DFT results

## monoclinic Ge4SSe3 (space group Pm)
rev-vdW-DF2 results
calculated Eg^dir: 0.979 eV